Computed values

1. a-SiO<sub>2</sub> (4.1 OH/nm²), chlorotrimethylsilane adsorbed, surface cell area 1.45 nm²: r2SCAN+rVV10 (remark: not checked against measurements; one patch of a glass that a learned potential made; the slab has a lower form) molecular adsorption energy (negative if bound) -0.83 eV